Calculated properties

the reaction cyclo[C(CH2CH3)CHCH(O)CHCH]* → (EtCp)* + O* on Ru(10-11) by harmonic transition-state theory on RPBE//rev-vdW-DF2 => base-10 logarithm of the forward reaction rate constant in s⁻¹ at 200 °C 10.7, base-10 logarithm of the forward reaction rate constant in s⁻¹ at 300 °C 11.2, base-10 logarithm of the forward reaction rate constant in s⁻¹ at 400 °C 11.6, log10 of the reverse rate coefficient in s⁻¹ per surface site at 300 °C, for unit coverages of the reacting species 0.4
the reaction CO2* → CO* + O* on Rh(211) by harmonic transition-state theory on optB88-vdW//rev-vdW-DF2 (remark: the same calculation in rev-vdW-DF2 missed its lab check on barriers) => base-10 logarithm of the forward reaction rate constant in s⁻¹ at 200 °C 7.1, base-10 logarithm of the forward reaction rate constant in s⁻¹ at 300 °C 8.2, base-10 logarithm of the forward reaction rate constant in s⁻¹ at 400 °C 8.9, log10 of the reverse rate coefficient in s⁻¹ per surface site at 300 °C, for unit coverages of the reacting species 0.7, log10 of the reaction probability per gas-surface collision at 300 °C -3.0